## amorphous In-Zn-O with In:Zn = 1:1, O atom (bonded to 2 In and 2 Zn at 1.88 to 2.26 Å), undefected host, quenched structure no. 7
r2SCAN meta-GGA results
remark: such values missed their lab check; a learned potential made the glass
¹⁷O quadrupole coupling C_Q (eQV_zz/h): 2.26 MHz
quadrupolar asymmetry parameter η_Q: 0.62

## amorphous In-Ga-Zn oxide (In:Ga:Zn = 2:1:2), O atom (bonded to 1 In, 1 Ga and 2 Zn at 1.89 to 2.46 Å), defect-free, quenched sample 6
r2SCAN meta-GGA results
remark: such values missed their lab check; a learned potential made the glass
¹⁷O quadrupole coupling C_Q (eQV_zz/h): -2.19 MHz
quadrupolar asymmetry parameter η_Q: 0.86

## amorphous InGaZnO4 of low density (5.24 g/cm³), O atom (bonded to 2 Ga and 1 Zn; 3.59 Å from the defect) at an O vacancy with one H 2.5 Å away (charge -1; as H on metal; the missing O was bonded to 1 In and 2 Zn; the metals nearest to the vacant site are Zn at 1.2 Å, In at 1.9 Å, Zn at 2.8 Å, Ga at 3.1 Å and Ga at 3.4 Å)
HSE06 on r2SCAN geometries results
remark: such values missed their lab check; a learned potential made the glass; metals trap two of the electrons, and in HSE06 such forms are almost never as stable as charge +1
¹⁷O quadrupole coupling C_Q (eQV_zz/h): 5.51 MHz

## amorphous In-Zn-O with In:Zn = 5:1, O atom (bonded to 3 In and 1 Zn; 3.98 Å from the defect) at interstitial H (charge -1; as a hydroxyl; nearest metals Zn at 2.3 Å, Zn at 2.6 Å, In at 2.7 Å, In at 2.7 Å and In at 3.0 Å)
r2SCAN meta-GGA results
remark: such values missed their lab check; a learned potential made the glass; it may ionize in a larger cell; metals trap two of the electrons, and in HSE06 such forms are almost never as stable as charge +1; includes a lasting rearrangement of the glass
¹⁷O quadrupole coupling C_Q (eQV_zz/h): 2.03 MHz
quadrupolar asymmetry parameter η_Q: 0.80

## amorphous phase of In-Ga-Zn-O with 1:3:6 cation stoichiometry, O atom (bonded to 1 In, 1 Ga and 2 Zn at 1.86 to 2.17 Å), undefected host, quenched structure no. 6
HSE06 on r2SCAN geometries results
remark: such values missed their lab check; a learned potential made the glass
¹⁷O quadrupole coupling C_Q (eQV_zz/h): 1.37 MHz

## amorphous In-Ga-O with In:Ga = 3:1, O atom (bonded to 3 In at 2.08 to 2.16 Å), undefected host, quenched structure no. 7
r2SCAN meta-GGA results
remark: such values missed their lab check; a learned potential made the glass
¹⁷O quadrupole coupling C_Q (eQV_zz/h): 4.60 MHz
quadrupolar asymmetry parameter η_Q: 0.78

## amorphous phase of In-Ga-Zn-O with 3:1:1 cation stoichiometry, O atom (bonded to 2 In and 1 Ga; 3.37 Å from the defect) at an O vacancy (charge 0; the missing O was bonded to 2 In and 2 Zn; nearest metals Zn at 1.6 Å, Zn at 1.8 Å, In at 1.8 Å, In at 2.5 Å and Zn at 3.7 Å)
r2SCAN meta-GGA results
remark: such values missed their lab check; a learned potential made the glass
¹⁷O quadrupole coupling C_Q (eQV_zz/h): 4.04 MHz
quadrupolar asymmetry parameter η_Q: 0.40

## amorphous In-Ga-O with In:Ga = 1:2, O atom (bonded to 3 Ga at 1.84 to 2.01 Å), undefected host, quenched structure no. 4
r2SCAN meta-GGA results
remark: such values missed their lab check; a learned potential made the glass
¹⁷O quadrupole coupling C_Q (eQV_zz/h): 5.27 MHz
quadrupolar asymmetry parameter η_Q: 0.71

## amorphous Ga-Zn oxide (Ga:Zn = 1:1), O atom (bonded to 3 Ga; 3.03 Å from the defect) at interstitial H (charge -1; as H on metal; nearest metals Zn at 1.7 Å, Zn at 1.8 Å, Ga at 3.0 Å, Ga at 3.1 Å and Ga at 3.1 Å)
r2SCAN meta-GGA results
remark: such values missed their lab check; a learned potential made the glass; usually not the lowest form at this charge
¹⁷O quadrupole coupling C_Q (eQV_zz/h): 6.13 MHz
quadrupolar asymmetry parameter η_Q: 0.06

## amorphous In-Ga-Zn oxide (In:Ga:Zn = 2:1:1), O atom (bonded to 1 In, 1 Ga and 1 Zn; to 2 In, 1 Ga and 1 Zn without the defect; 2.52 Å from the defect) at an O vacancy with one H 2.9 Å away (charge -1; as H on metal; the missing O was bonded to 2 In, 1 Ga and 1 Zn; the metals nearest to the vacant site are Ga at 1.6 Å, In at 1.9 Å, Zn at 2.3 Å, In at 2.3 Å and Zn at 3.0 Å)
LAK on r2SCAN geometries results
remark: such values missed their lab check; a learned potential made the glass; it may ionize in a larger cell; metals trap two of the electrons, and in HSE06 such forms are almost never as stable as charge +1
¹⁷O quadrupole coupling C_Q (eQV_zz/h): 5.50 MHz

## amorphous phase of In-Ga-Zn-O with 1:1:2 cation stoichiometry, O atom (bonded to 2 In and 1 Zn; 3.62 Å from the defect) at an O vacancy (charge +2; the missing O was bonded to 2 In and 2 Zn; nearest metals Zn at 2.3 Å, In at 2.3 Å, In at 2.3 Å, Zn at 2.8 Å and Zn at 3.2 Å)
HSE06 on r2SCAN geometries results
remark: such values missed their lab check; a learned potential made the glass
¹⁷O quadrupole coupling C_Q (eQV_zz/h): 4.26 MHz

## amorphous Ga-Zn oxide (Ga:Zn = 1:2), O atom (bonded to 1 Ga and 2 Zn at 1.81 to 1.93 Å) (the lower in coupling of 2 such), defect-free, quenched sample 7
r2SCAN meta-GGA results
remark: such values missed their lab check; a learned potential made the glass
¹⁷O quadrupole coupling C_Q (eQV_zz/h): 3.67 MHz
quadrupolar asymmetry parameter η_Q: 0.35

## amorphous Ga-Zn oxide (Ga:Zn = 1:5), O atom (bonded to 1 Ga and 2 Zn at 1.80 to 1.98 Å), defect-free, quenched sample 3
HSE06 on r2SCAN geometries results
remark: such values missed their lab check; a learned potential made the glass
¹⁷O quadrupole coupling C_Q (eQV_zz/h): 5.04 MHz

## amorphous Ga2O3, O atom (bonded to 3 Ga; 3.29 Å from the defect) at interstitial H (charge +1; as a hydroxyl; nearest metals Ga at 2.4 Å, Ga at 2.4 Å, Ga at 2.6 Å, Ga at 2.7 Å and Ga at 3.4 Å)
LAK on r2SCAN geometries results
remark: such values missed their lab check; a learned potential made the glass
¹⁷O quadrupole coupling C_Q (eQV_zz/h): 3.12 MHz

## amorphous phase of In-Ga-Zn-O with 1:2:1 cation stoichiometry, O atom (bonded to 1 In, 2 Ga and 1 Zn at 1.89 to 2.16 Å), undefected host, quenched structure no. 7
HSE06 on r2SCAN geometries results
remark: such values missed their lab check; a learned potential made the glass
¹⁷O quadrupole coupling C_Q (eQV_zz/h): 2.50 MHz

## amorphous phase of In-Ga-Zn-O with 2:3:1 cation stoichiometry, O atom (bonded to 1 In and 2 Ga; to 3 Ga without the defect; 2.46 Å from the defect) at interstitial H (charge -1; as a hydroxyl; nearest metals Ga at 2.4 Å, Ga at 2.5 Å, In at 2.6 Å, Ga at 2.7 Å and In at 2.9 Å)
HSE06 on r2SCAN geometries results
remark: such values missed their lab check; a learned potential made the glass; it may ionize in a larger cell; metals trap two of the electrons, and in HSE06 such forms are almost never as stable as charge +1
¹⁷O quadrupole coupling C_Q (eQV_zz/h): 5.50 MHz

## amorphous Ga-Zn-O with Ga:Zn = 2:1, O atom (bonded to 2 Ga and 1 Zn; 3.73 Å from the defect) at an O vacancy holding two H (charge +2; as one H on metal and a hydroxyl; the missing O was bonded to 2 Ga and 1 Zn; nearest metals Zn at 1.7 Å, Ga at 1.8 Å, Ga at 3.1 Å, Ga at 3.3 Å and Ga at 3.3 Å)
LAK on r2SCAN geometries results
remark: such values missed their lab check; a learned potential made the glass; includes a lasting rearrangement of the glass
¹⁷O quadrupole coupling C_Q (eQV_zz/h): 4.63 MHz

## amorphous phase of In-Ga-Zn-O with 1:4:1 cation stoichiometry, O atom (bonded to 3 Ga and 1 Zn; 2.95 Å from the defect) at an O vacancy (charge 0; the missing O was bonded to 2 Ga; nearest metals Ga at 1.7 Å, Ga at 1.7 Å, Zn at 2.7 Å, Ga at 2.9 Å and Zn at 3.1 Å)
HSE06 on r2SCAN geometries results
remark: such values missed their lab check; a learned potential made the glass; the sign means little, as η is near 1
¹⁷O quadrupole coupling C_Q (eQV_zz/h): 1.80 MHz

## amorphous In-Ga-O with In:Ga = 1:1, O atom (bonded to 1 In and 2 Ga; 2.99 Å from the defect) at an O vacancy holding one H (charge -1; as H on metal; the missing O was bonded to 3 In and 1 Ga; nearest metals In at 1.6 Å, Ga at 1.7 Å, In at 2.4 Å, In at 2.4 Å and Ga at 3.6 Å)
LAK on r2SCAN geometries results
remark: such values missed their lab check; a learned potential made the glass; metals trap two of the electrons, and in HSE06 such forms are almost never as stable as charge +1
¹⁷O quadrupole coupling C_Q (eQV_zz/h): 5.83 MHz

## amorphous Ga-Zn-O with Ga:Zn = 5:1, O atom (bonded to 3 Ga; 2.77 Å from the defect) at interstitial H (charge -1; as a hydroxyl; nearest metals Ga at 2.4 Å, Ga at 2.5 Å, Ga at 2.9 Å, Ga at 3.0 Å and Ga at 3.2 Å)
r2SCAN meta-GGA results
remark: such values missed their lab check; a learned potential made the glass; metals trap two of the electrons; includes a lasting rearrangement of the glass
¹⁷O quadrupole coupling C_Q (eQV_zz/h): 5.03 MHz
quadrupolar asymmetry parameter η_Q: 0.16

## amorphous phase of In-Ga-Zn-O with 5:1:3 cation stoichiometry, O atom (bonded to 4 In at 2.18 to 2.30 Å), undefected host, quenched structure no. 5
r2SCAN meta-GGA results
remark: such values missed their lab check; a learned potential made the glass
¹⁷O quadrupole coupling C_Q (eQV_zz/h): 1.39 MHz
quadrupolar asymmetry parameter η_Q: 0.39

## amorphous In2O3, O atom (bonded to 3 In; 2.78 Å from the defect) at interstitial H (charge +1; as a hydroxyl; nearest metals In at 2.5 Å, In at 2.6 Å, In at 2.7 Å, In at 2.8 Å and In at 2.9 Å)
HSE06 on r2SCAN geometries results
remark: such values missed their lab check; a learned potential made the glass; the sign means little, as η is near 1
¹⁷O quadrupole coupling C_Q (eQV_zz/h): 5.12 MHz

## amorphous In-Zn-O with In:Zn = 1:5, O atom (bonded to 4 Zn; 2.98 Å from the defect) at an O vacancy holding one H (charge -1; as H on metal; the missing O was bonded to 2 In and 1 Zn; nearest metals In at 1.7 Å, Zn at 1.8 Å, In at 2.6 Å, Zn at 2.8 Å and In at 3.0 Å)
r2SCAN meta-GGA results
remark: such values missed their lab check; a learned potential made the glass; it may ionize in a larger cell; metals trap two of the electrons, and in HSE06 such forms are almost never as stable as charge +1
¹⁷O quadrupole coupling C_Q (eQV_zz/h): 2.71 MHz
quadrupolar asymmetry parameter η_Q: 0.28

## amorphous In-Ga-O with In:Ga = 1:5, O atom (bonded to 3 Ga; 3.84 Å from the defect) at an O vacancy holding one H (charge +1; as H on metal; the missing O was bonded to 1 In and 2 Ga; nearest metals Ga at 1.7 Å, In at 2.1 Å, Ga at 2.3 Å, Ga at 3.2 Å and Ga at 3.4 Å)
LAK on r2SCAN geometries results
remark: such values missed their lab check; a learned potential made the glass
¹⁷O quadrupole coupling C_Q (eQV_zz/h): 6.29 MHz